Calculated properties

Calculations on Tl₃VSe₄ (space group I-43m) with DFT (PBE) yield a lattice constant a of 7.906 Å, a density of 6.587 g/cm³ and a mean distance to the nearest neighbour of 2.646 Å.